gaseous NiCl2(CO) was studied in PBE0-D3(BJ) (remark: a ground state's spin is unsure), where its broken-symmetry singlet–triplet energy difference, E(BS singlet) − E(triplet) equals 28.7 kJ/mol.

Within ωB97M-V//PBE0-D3(BJ), gaseous PtO is found to have an energy of the broken-symmetry singlet relative to the triplet of 35.5 kJ/mol.

Within r²SCAN-D4//PBE0-D3(BJ), gaseous MoH4 is found to have a broken-symmetry singlet–triplet energy difference, E(BS singlet) − E(triplet) of 52.1 kJ/mol.

Within ωB97M(2)//PBE0-D3(BJ), gaseous [V(NMe2)4]2 (remark: a ground state's spin is unsure) is found to have a broken-symmetry singlet–triplet energy difference, E(BS singlet) − E(triplet) of 0.0 kJ/mol.

gaseous Mo(OEt)4 was studied in r²SCAN-D4//PBE0-D3(BJ), where its broken-symmetry singlet–triplet energy difference, E(BS singlet) − E(triplet) equals 28.6 kJ/mol.

gaseous NiO was studied in ωB97M-V//PBE0-D3(BJ), where its energy of the broken-symmetry singlet relative to the triplet equals 42.1 kJ/mol.

gaseous Ti(NMe2)2 was studied in ωB97M(2)//PBE0-D3(BJ), where its broken-symmetry singlet–triplet energy difference, E(BS singlet) − E(triplet) equals 29.0 kJ/mol.

gaseous Ni(mmp)2 (mmp: 1-methoxy-2-methyl-2-propoxo) was studied in r²SCAN-D4//PBE0-D3(BJ), where its broken-symmetry singlet–triplet energy difference, E(BS singlet) − E(triplet) equals 23.4 kJ/mol.

gaseous IrBr was studied in ωB97M(2)//PBE0-D3(BJ) (remark: spin-orbit coupling is treated only roughly), where its broken-symmetry singlet–triplet energy difference, E(BS singlet) − E(triplet) equals 32.4 kJ/mol.

gaseous MoOI2 was studied in ωB97M-V//PBE0-D3(BJ), where its energy of the broken-symmetry singlet relative to the triplet equals 27.2 kJ/mol.

gaseous RhHF2 was studied in ωB97M(2)//PBE0-D3(BJ), where its broken-symmetry singlet–triplet energy difference, E(BS singlet) − E(triplet) equals 31.1 kJ/mol.

Within r²SCAN-D4//PBE0-D3(BJ), gaseous [WBr5]2 (remark: a ground state's spin is unsure) is found to have a broken-symmetry singlet–triplet energy difference, E(BS singlet) − E(triplet) of 1.3 kJ/mol.

Within ωB97M-V//PBE0-D3(BJ), gaseous IrF3 is found to have a broken-symmetry singlet–triplet energy difference, E(BS singlet) − E(triplet) of 34.5 kJ/mol.

Within r²SCAN-D4//PBE0-D3(BJ), gaseous NiCl2(tmeda) (tmeda: tetramethylethylenediamine) is found to have a broken-symmetry singlet–triplet energy difference, E(BS singlet) − E(triplet) of 56.3 kJ/mol.

Within PBE0-D3(BJ), gaseous Ru(mmp)2 (mmp: 1-methoxy-2-methyl-2-propoxo) is found to have a broken-symmetry singlet–triplet energy difference, E(BS singlet) − E(triplet) of 16.4 kJ/mol.

gaseous NbI3 was studied in r²SCAN-D4//PBE0-D3(BJ), where its broken-symmetry singlet–triplet energy difference, E(BS singlet) − E(triplet) equals 21.2 kJ/mol.

gaseous Mo(OH)4 was studied in ωB97M-V//PBE0-D3(BJ), where its broken-symmetry singlet–triplet energy difference, E(BS singlet) − E(triplet) equals 25.7 kJ/mol.

Within r²SCAN-D4//PBE0-D3(BJ), gaseous MoHBr3 is found to have a broken-symmetry singlet–triplet energy difference, E(BS singlet) − E(triplet) of 37.6 kJ/mol.

gaseous IrHF2 was studied in ωB97M(2)//PBE0-D3(BJ), where its broken-symmetry singlet–triplet energy difference, E(BS singlet) − E(triplet) equals 26.4 kJ/mol.

Within ωB97M-V//PBE0-D3(BJ), gaseous MoOBr2 is found to have an energy of the broken-symmetry singlet relative to the triplet of 26.4 kJ/mol.

gaseous TiI2 was studied in ωB97M-V//PBE0-D3(BJ), where its broken-symmetry singlet–triplet energy difference, E(BS singlet) − E(triplet) equals 36.0 kJ/mol.

gaseous Bi(OH) was studied in ωB97M(2)//PBE0-D3(BJ), where its broken-symmetry singlet–triplet energy difference, E(BS singlet) − E(triplet) equals 26.4 kJ/mol.

gaseous ZrBr2 was studied in r²SCAN-D4//PBE0-D3(BJ) (remark: a ground state's spin is unsure), where its broken-symmetry singlet–triplet energy difference, E(BS singlet) − E(triplet) equals 16.7 kJ/mol.

Within ωB97M-V//PBE0-D3(BJ), gaseous Ni(nacnac)2 (nacnac: N,N'-dimethyl-2,4-pentanediiminato) is found to have a broken-symmetry singlet–triplet energy difference, E(BS singlet) − E(triplet) of 35.9 kJ/mol.

Within PBE0-D3(BJ), gaseous NiCl2(py) (py: pyridine) is found to have a broken-symmetry singlet–triplet energy difference, E(BS singlet) − E(triplet) of 45.8 kJ/mol.

Within ωB97M-V//PBE0-D3(BJ), gaseous Ni(C5Me5)2 is found to have a broken-symmetry singlet–triplet energy difference, E(BS singlet) − E(triplet) of 40.8 kJ/mol.

Within ωB97M-V//PBE0-D3(BJ), gaseous [MoF5]2 (remark: a ground state's spin is unsure) is found to have a broken-symmetry singlet–triplet energy difference, E(BS singlet) − E(triplet) of 0.5 kJ/mol.

gaseous MoBr4 was studied in PBE0-D3(BJ), where its broken-symmetry singlet–triplet energy difference, E(BS singlet) − E(triplet) equals 33.8 kJ/mol.

gaseous Ni(MeCp)2 was studied in r²SCAN-D4//PBE0-D3(BJ), where its broken-symmetry singlet–triplet energy difference, E(BS singlet) − E(triplet) equals 33.4 kJ/mol.

Within PBE0-D3(BJ), gaseous NiI2 is found to have a broken-symmetry singlet–triplet energy difference, E(BS singlet) − E(triplet) of 52.5 kJ/mol.

gaseous [WF5]2 was studied in r²SCAN-D4//PBE0-D3(BJ) (remark: a ground state's spin is unsure), where its broken-symmetry singlet–triplet energy difference, E(BS singlet) − E(triplet) equals 0.9 kJ/mol.

gaseous NiCp2 was studied in ωB97M-V//PBE0-D3(BJ), where its broken-symmetry singlet–triplet energy difference, E(BS singlet) − E(triplet) equals 43.5 kJ/mol.